First-principles data

Task: estimate the r2SCAN ΔSCF on r2SCAN+rVV10 geometries result for an O atom (in C2H7OSn; bonded to H and Sn, and to Zn of the surface; donating an H bond to O) of the adsorbed product of the step O-SnMe3* + H2O → O-SnMe2(OH)* + CH4 (earlier: SnMe4 binds at O-H and loses Me as CH4) on hydroxylated wurtzite ZnO(0001), with 5.6 bridging OH per nm² (coverage 0.92 per nm²) (remark: its lab check passed, but had no case like this; the slab has an unscreened polarization field; the product may have lower forms).
Answer: O 1s XPS shift due to final-state effects, measured from the substrate's own peak 0.75 eV